Simulation summary

Calculations on SiF4 adsorbed on bare Ta(110) (coverage 0.81 per nm², intact) with r2SCAN+rVV10 (remark: at best metastable, as a reacted form is lower in r2SCAN+rVV10) yield a substrate deformation energy E_def,sub of 0.27 eV, a deformation energy of the adsorbate of 4.04 eV, an adsorbate-surface interaction energy relative to the deformed fragments of -5.29 eV, a nonlocal vdW term of the adsorption energy of -0.33 eV, a change in zero-point vibrational energy on adsorption of -0.03 eV and a largest harmonic wavenumber of the adsorbed species of 920 cm⁻¹.

With r2SCAN on r2SCAN+rVV10 geometries, we obtain for a C atom (bonded to 3 H and O; one of 4 alike) of intact adsorbed Zr(OMe)4 on hydroxylated α-Al2O3(0001), with 15.3 bridging OH per nm² (coverage 0.73 per nm²) a C Bader charge (ground state) of 0.56 e, a QTAIM charge of C in the presence of the core hole, including the hole's charge of -0.53 e, a screening electrons gained by the adsorbate with the core hole (Bader count, which overstates charge transfer) of 0.10 and a range of initial-state C 1s core-level shifts among like atoms (max − min) of 0.17 eV.

With r2SCAN + Kubo-Greenwood on PBEsol geometries, we obtain for Br randomly substituted for Ir in cubic iridium (space group Fm3̄m) (c = 2.9/100 per lattice site, no phonons, direction-averaged) a residual (zero-temperature) resistivity of 14.8 μΩ·cm and a ρ_res/c (c = defect concentration) of 5.1 μΩ cm per % of sites.

Calculations on antipolar Pbca-HfO₂ with 3.12% of the host cations replaced by barium and 3.12% by molybdenum (fully relaxed, single Hf₃₀BaMoO₆₄ SQS) with r2SCAN+rVV10 yield a mean Ba charge state from Bader partitioning, positive for electron loss of 1.53 e, a mean Hf charge state from Bader partitioning, positive for electron loss of 2.73 e, a mean Mo charge state from Bader partitioning, positive for electron loss of 2.85 e and a mean O charge state from Bader partitioning, positive for electron loss of -1.35 e.